First-principles data

With rVV10, we obtain for C₁₈H₁₂ (C2/c) (pressure: 2 GPa) an average electron effective mass of 1.05 m_0.